compound & functional & remark & energy of the substitutional H above the most stable state of H there [eV] & energy of the interstitial H above the most stable state of H there [eV] \\
\hline
intergranular diffusion of H along the Σ5 (210)[001] symmetrical tilt boundary in fcc Ir & RPBE & the same calculation in r2SCAN missed its lab check & 0.86 & 0.00 \\